Simulation summary

| Compound | Symmetry | Case | lab value | Method | Remark | Result |
|---|---|---|---|---|---|---|
| Y2SSeH2 | P-3m1 | neutral S vacancy, 24-atom cell | - | DFT-PBEsol | doubtful | calculated widest gap near the Fermi level 0.810 eV |
| YHSe2 | - | neutral Y vacancy in a sheet, 32-atom cell | - | DFT-HSE06 | - | calculated widest gap near the Fermi level 1.244 eV; calculated gap between filled and empty levels 0.349 eV; net spin moment of the cell 1 μB; largest spin moment on one atom 0.145 μB |
| As2O3 | C2 | Ge substituting for As, 1 in 12 | undoped As2O3 (monoclinic, P21/c): band gap 4.0 eV | HISS | doubtful | calculated widest gap near the Fermi level 2.499 eV |
| Tl2SiSe3 | P-1 | I_Se defect (site 3 of 3), x_I = 16.7% | undoped Tl2SiSe3 (phase not stated): band gap 2.1 eV | SOGGA | - | calculated widest gap near the Fermi level 0.789 eV; calculated gap between filled and empty levels 0.000 eV |
| BiTeO4 | P1 | - | - | DSH | - | calculated widest gap near the Fermi level 4.499 eV; calculated gap between filled and empty levels 4.499 eV |
| Ge2Bi2S2Te3 | R3m | - | - | DFT-HSE06 | - | calculated widest gap near the Fermi level 0.773 eV; calculated gap between filled and empty levels 0.773 eV |
| Ti3SiO8 | Pm | Bi substituting for Ti (site 3 of 3), 1 in 6 | - | DFT-r2SCAN | - | calculated widest gap near the Fermi level 1.325 eV; calculated gap between filled and empty levels 0.365 eV |
| Zn2Sn4Cd2O7N | P1 | close dopant pair | - | rVV10 | - | calculated widest gap near the Fermi level 0.605 eV; calculated gap between filled and empty levels 0.605 eV |